Calculated properties

We ran r2SCAN+rVV10 on Ca single atom on divacancy-defective freestanding h-BN monolayer (at the transition state for passing through) and found that its distance from the sheet's mid-plane is 0.00 Å, its Bader charge of Ca is 1.43 e, its Hirshfeld moment of Ca is 0.00 μB, its net spin moment is 0 μB, its shortest Ca-N distance is 2.06 Å and its shortest Ca-B distance is 2.41 Å.
When wurtzite GaN doped with 16.7% Gd on the cation sites ((0001) film at +1% biaxial strain, one quasi-random Ga40Gd8N48 cell) is calculated with r2SCAN+rVV10, the mean Born effective charge of Ga (perpendicular to c) is 2.70 e, the mean Born effective charge of Ga (along c) is 2.78 e, the mean Born effective charge of Gd (perpendicular to c) is 3.19 e, the mean Born effective charge of Gd (along c) is 3.55 e, the mean Born effective charge of N (perpendicular to c) is -2.78 e and the mean Born effective charge of N (along c) is -2.91 e.
When the H-F pair (H$_{i}$–F$_{O}$) in monoclinic hafnium oxide (on the O site with 4 Hf neighbours at a mean 2.20 Å, net spin 1 μB at charge -1 and 0 μB at charge -2, in a metastable form at charge -1) is calculated with DD-r2SCAN (remark: it has rearranged away from the named sites; one charge is never the lowest (negative U); such values missed their lab check), the vertical photoionization energy (electron release from charge -2) is 1.80 eV.
We ran harmonic transition-state theory on r2SCAN+rVV10//rev-vdW-DF2 on the loss of one H atom from adsorbed CH$_3$OH to the Ru(10$\bar{1}$1) surface, leaving CH$_2$OH* and H* (remark: the same calculation in rev-vdW-DF2 missed its lab check on barriers) and found that its log10 of the forward rate constant in s⁻¹ (200 °C) is 7.9, its log10 of the forward rate constant in s⁻¹ (300 °C) is 8.6, its log10 of the forward rate constant in s⁻¹ (400 °C) is 9.0, its log10 of the backward rate constant in s⁻¹ (300 °C, per site at unit coverages) is 3.3 and its log10 of the reaction probability per collision from the gas (300 °C) is -0.1.
When the gas-phase reaction WCl5 → WCl4 + Cl is calculated with a collision-limit estimate on CCSD(T)//PBE0-D3(BJ) (remark: not checked against measurements; spin-orbit coupling is treated only roughly), the log10 of an upper bound on the high-pressure rate constant in s⁻¹ (200 °C) is -11.7, the log10 of an upper bound on the high-pressure rate constant in s⁻¹ (300 °C) is -6.8 and the log10 of an upper bound on the high-pressure rate constant in s⁻¹ (400 °C) is -3.3.
When an In atom (neighbours O at 2.15, 2.18, 2.23, 2.24, 2.27 and 2.36 Å; nearest metal Ga at 3.22 Å; 2.99 Å from the defect) at interstitial H (charge +1; as a hydroxyl; nearest metals In at 2.6 Å, In at 2.7 Å, In at 2.8 Å, In at 2.9 Å and In at 3.0 Å) in amorphous In-Ga-O with In:Ga = 3:1 is calculated with DFT (r2SCAN) (remark: such values missed their lab check, which had only other elements; a learned potential made the glass; includes a lasting rearrangement of the glass), the quadrupole coupling C_Q of ¹¹⁵In is 213 MHz and the field-gradient asymmetry η is 0.28.
We ran DFT (r2SCAN) on an O vacancy in amorphous In-Ga oxide (In:Ga = 1:5) (180-atom sample no. 4) (remark: a learned potential made the glass; not checked against measurements; corrected for the glass's own relaxation) and found that its long-range migration barrier from the deepest site (charge +2) is 1.15 eV.
We ran DFT-PBEsol on a perovskite SrTiO$_3$/BaTiO$_3$ (111) superlattice (1 and 1 cation planes in turn, stress-free, space group R3m, pseudocubic axes a ≤ b ≤ c) (remark: not checked against measurements; omits the quantum motion that keeps real SrTiO3 non-polar) and found that its mean polar displacement of Ti along a is 0.078 Å, its mean polar displacement of Ti along b is 0.078 Å and its mean polar displacement of Ti along c is 0.078 Å.
When F⁺ fragment ion production via e⁻ + GeH$_3$F → GeH$_3$ + F⁺ + 2e⁻ in the gas phase is calculated with PBE0-D3(BJ)//ωB97X-D3(BJ) (remark: not checked against measurements), the thermochemical threshold energy at 0 K is 22.62 eV.
When vacancy-mediated migration of Mg in tungsten carbide [P$\bar{6}$m2] (on W's site, paired with a vacancy of W) is calculated with PBEsol on r2SCAN geometries (remark: the same calculation in r2SCAN missed its lab check; may not be converged with the cell's size), the activation energy of diffusion at a fixed vacancy concentration is 2.79 eV.
We ran DFT (r2SCAN) on the N-S pair (N$_{i}$–S$_{Si}$) in silicon (net spin 0 μB at charge +1 and 1 μB at charge 0) (remark: depends on the cell's size; such barriers missed their lab check, and real ones can be far lower) and found that its Marcus capture barrier (electron capture at charge +1) is 0.00 eV.
We ran r2SCAN+rVV10 on a Hf atom (in C4H12HfN2; bonded to 2 N, and to 3 O of the surface) of the adsorbed product of the step O-H* + O-Hf(NMe2)3* → (O)2Hf(NMe2)2* + HNMe2 (earlier: Hf(NMe2)4 binds at O-H and loses NMe2 as HNMe2) on hydroxylated hexagonal La2O3(0001), with 10.0 OH per nm² (coverage 0.83 per nm²) (remark: one of several forms of this termination; the surface is metastable, as it has a lower form; the product may have lower forms) and found that its shortest bond length Hf-N is 2.10 Å, its longest bond length Hf-N is 2.15 Å, its shortest bond length Hf-O (to the surface) is 1.95 Å, its longest bond length Hf-O (to the surface) is 2.22 Å and its height above the adsorbate-free surface's top heavy atom is 1.0 Å.
When Si-O bond breaking by NH$_2$O⁻(aq) in SiO$_2$ modeled as a Si(OH)$_2$F-OSiH$_3$ cluster (3 further explicit waters, etchant at 1 mol/L, associative path) is calculated with LC-ωPBE-D3(BJ)/SMD//B3LYP-D4 (remark: this method missed its lab check; the change with temperature is unreliable), the log10 of the Eyring rate per bond in s⁻¹ (80 °C, 1 mol/L of etchant) is 2.6.
When a C atom (bonded to H and 2 C; one of 4 alike) of intact adsorbed RuCp2 on clean C54-TiSi$_2$(001) (coverage 0.64 per nm²) is calculated with RPBE ΔSCF on r2SCAN+rVV10 geometries (remark: not checked against measurements; the thin slab distorts; the surface is metastable, as it has a lower form; partly dissociated, with a bond stretched by over 18%; a charge-transfer final state, so the main line may lie higher), the core-level C 1s binding-energy shift (relative to C bonded to H, 2 C and Ru in gaseous RuCp2, after adding the adsorbate-free surface's work function) is -2.23 eV.
When the reaction SiH4* → SiH3* + H* on Co/Si-terminated CoSi(100) precovered with 20.5 Co per nm² (1.17 nm² cell) is calculated with rev-vdW-DF2 (remark: this method missed its lab check on clean surfaces' barriers; the barrier may be too low, as DFT didn't follow the whole path; the clean surface's value is doubtful), the energy of the transition state less that on the clean surface, both relative to the gas is -0.71 eV.
When a Ga atom (bonded to 4 O; 2.66 Å from the defect) at interstitial H (charge -1; as H on metal; nearest metals Ga at 1.6 Å, Ga at 2.4 Å, Ga at 2.7 Å, Ga at 2.8 Å and Zn at 3.4 Å) in amorphous 1:2:1 indium-gallium-zinc oxide is calculated with DFT (r2SCAN) (remark: such values missed their lab check; a learned potential made the glass; usually not the lowest form at this charge), the quadrupole coupling C_Q of ⁷¹Ga is 12.9 MHz and the field-gradient asymmetry η is 0.24.
When the gas-phase dissociative ionization e⁻ + RuMeF2 → RuMeF⁺ + F + 2 e⁻ is calculated with ωB97M-V//ωB97X-D3(BJ) (remark: not checked against measurements), the thermochemical threshold energy at 0 K is 13.09 eV.
When W in an interstitial position in ferroelectric lithium niobate [R3c] (with the pure elements as reservoirs) is calculated with rev-vdW-DF2 with HSE06 band edges (remark: a lower state may be missing; an unsure finite-size correction; the guest may have taken a host atom's site; not checked against measurements), the formation energy with Fermi level in mid gap is -3.43 eV and the most stable charge with Fermi level in mid gap is 6 e.
We ran HSE06 on r2SCAN geometries on an In atom (bonded to 6 O; 3.84 Å from the defect) at an O vacancy holding one H (charge -1; as H on metal; the missing O was bonded to 1 In, 1 Ga and 1 Zn; nearest metals Zn at 1.9 Å, In at 2.2 Å, Ga at 2.4 Å, Ga at 3.0 Å and Ga at 3.4 Å) in amorphous In-Ga-Zn oxide (In:Ga:Zn = 2:1:1) (remark: such values missed their lab check, which had only other elements; a learned potential made the glass; metals trap two of the electrons, and in HSE06 such forms are almost never as stable as charge +1; includes a lasting rearrangement of the glass) and found that its quadrupole coupling C_Q of ¹¹⁵In is -267 MHz.
We ran r2SCAN+rVV10 on MoCl5 adsorbed on a full inhibitor layer of ethanol (bound by EtOH → C2H5O* + ½ H2; 6.7 per nm²) on bare tungsten(110) (1.48 nm² cell) (remark: the adsorbed precursor is ionized, so this holds only at about one per cell) and found that its shortest distance from the molecule's Mo to an inhibitor's H is 2.92 Å, its height of the precursor's Mo above the undisturbed layer's top heavy atom is 2.3 Å and its net Bader charge of the adsorbed molecule is -0.87 e.
We ran r2SCAN-D4//ωB97X-D3(BJ) on the gas-phase dissociation SiHMeCl → SiHCl + CH3 (remark: not checked against measurements) and found that its bond dissociation energy at 0 K is 2.59 eV.
We ran r2SCAN-D4//ωB97X-D3(BJ) on the gas-phase dissociation SH(NEtMe) → SH + NEtMe (remark: not checked against measurements) and found that its bond dissociation energy at 0 K is 2.25 eV.
When the gas-phase reaction Ir(allyl)(C2H4)2 → Ir(C2H4)2 + allyl is calculated with a collision-limit estimate on CCSD(T)//PBE0-D3(BJ) (remark: not checked against measurements; the program warned about an electronic state), the log10 of an upper bound on the high-pressure rate constant in s⁻¹ (200 °C) is -11.3, the log10 of an upper bound on the high-pressure rate constant in s⁻¹ (300 °C) is -5.9 and the log10 of an upper bound on the high-pressure rate constant in s⁻¹ (400 °C) is -2.1.
When the aqueous cleavage of the Si-Si bond of SiH3-SiH3 (a cluster model of silicon) by HF with acetic acid (3 further explicit waters, etchant at 1 mol/L, its parts already together, direct path with no adduct) is calculated with r2SCAN-D4/SMD//B3LYP-D4 (remark: this method missed its lab check), the Gibbs energy barrier at 25 °C (largest rise from the reactants or any minimum reached first) is 105.3 kJ/mol and the log10 of the Eyring rate per bond in s⁻¹ (25 °C, 1 mol/L of preassociated etchant) is -5.7.